Computed values

crystal, symmetry, method, result
HfTi2Ni4As4, Pm, DFT-r2SCAN, compression modulus 151 GPa
V2CrRh, P4/mmm, DFT-r2SCAN, average interband contribution to Im(ε) in the 800–2500 nm range 46
cubic double perovskite Ba2MgWO6, -, DFT-r2SCAN, avg. Bader vol. (Ba) 21.1 Å^3; avg. Bader vol. (Mg) 4.8 Å^3; avg. Bader vol. (W) 8.4 Å^3; avg. Bader vol. (O) 13.0 Å^3
beta-BiI, C2/m, r2SCAN+rVV10 shifted to the HSE06 gap, theoretical absorption onset energy minus bandgap 0.05 eV; photon energy at which the direct absorption coefficient reaches 10 μm⁻¹ 2.06 eV; 589 nm absorption coefficient due to k-conserving transitions 11 per μm; ideal solar conversion efficiency of a 0.5 micron thick PV cell without phonon-assisted absorption 29.0 %